According to HSEsol, rock-salt ZrN [Fm-3m] (+1.5% biaxial strain in the (111) plane) has a D(E) averaged from about 0.2 eV below to about 0.2 eV above EF of 0.279 states/eV per atom and an average Fermi velocity of 11.75 10⁵ m/s.
According to DFT-LDA, Ta7Mo [Cmmm] has a D(E) averaged from about 0.2 eV below to about 0.2 eV above EF of 1.125 states/eV per atom.
According to DFT (PBEsol), YRuGe3 [I4mm] has a D(E) averaged from about 0.2 eV below to about 0.2 eV above EF of 0.354 states/eV per atom, a Hill shear modulus of 41.32 GPa, an E_VRH of 110.5 GPa, a stiffness matrix element C11 of 172.3 GPa, a stiffness matrix element C12 of 73.24 GPa and a stiffness matrix element C13 of 89.36 GPa.
According to HSE06 hybrid DFT, YTa2Si2C [P4/mmm] (in the unit cell of YMo2Si2C) has a D(E) averaged from about 0.2 eV below to about 0.2 eV above EF of 0.329 states/eV per atom.
At the MS2 level, HfTaIn4 [P4/mmm] (biaxial ε∥ = -1%, (001) plane) shows a D(E) averaged from about 0.2 eV below to about 0.2 eV above EF of 0.434 states/eV per atom.
According to MS-PBEl, Zr2N [I4_1/amd] has a D(E) averaged from about 0.2 eV below to about 0.2 eV above EF of 0.404 states/eV per atom and a total-energy difference E − E_P42/mnm of 1.63 meV atom⁻¹.
According to optB86b-vdW, Tl4Bi [P-3m1] has a D(E) averaged from about 0.2 eV below to about 0.2 eV above EF of 0.490 states/eV per atom.
At the r2SCAN meta-GGA level, Mg2Sc6C [Fm-3m] shows a D(E) averaged from about 0.2 eV below to about 0.2 eV above EF of 0.989 states/eV per atom, a Hill shear modulus of 32.49 GPa, an E_VRH of 83.16 GPa, a stiffness matrix element C11 of 79.03 GPa, a stiffness matrix element C12 of 54.96 GPa and a stiffness matrix element C44 of 61.50 GPa.
According to DFT (PBEsol), TiNbMoAl [P4mm] has a D(E) averaged from about 0.2 eV below to about 0.2 eV above EF of 0.486 states/eV per atom, an average Fermi velocity of 2.936 10⁵ m/s, a Hill shear modulus of 75.50 GPa, an E_VRH of 196.3 GPa, a stiffness matrix element C11 of 275.8 GPa and a stiffness matrix element C12 of 115.0 GPa.
According to MS-PBEl, TiVCr4 [F-43m] (in the unit cell of TiTaCr4) has a D(E) averaged from about 0.2 eV below to about 0.2 eV above EF of 0.674 states/eV per atom.
At the optB86b-vdW level, Mn3Cu [Pm-3m] shows a D(E) averaged from about 0.2 eV below to about 0.2 eV above EF of 1.545 states/eV per atom, an average Fermi velocity of 2.287 10⁵ m/s, a spin polarisation in the vicinity of the Fermi level of 37.25 % and a largest on-site spin moment of 0.469 μ_B.
According to r2SCAN+SOC, IrCuZnSn [I-4m2] has a D(E) averaged from about 0.2 eV below to about 0.2 eV above EF of 0.361 states/eV per atom and an average Fermi velocity of 4.907 10⁵ m/s.
According to vdW-DF2, PtAgCu2 [P4mm] (in the unit cell of NiAgCu2) (remark: doubtful: it relaxed to a cell whose proportions differ from the given one's by over 8%) has a D(E) averaged from about 0.2 eV below to about 0.2 eV above EF of 0.304 states/eV per atom and an average Fermi velocity of 8.297 10⁵ m/s.
According to optPBE-vdW, SrMgAu2Si2 [P-3m1] has a D(E) averaged from about 0.2 eV below to about 0.2 eV above EF of 0.384 states/eV per atom.
At the r2SCAN meta-GGA level, Cu2TiAs2 [P-3m1] (in the unit cell of Cu2HfAs2) shows a D(E) averaged from about 0.2 eV below to about 0.2 eV above EF of 0.275 states/eV per atom.
According to DFT-LDA, ZrTi2S2Se4 [P3m1] has a D(E) averaged from about 0.2 eV below to about 0.2 eV above EF of 0.247 states/eV per atom.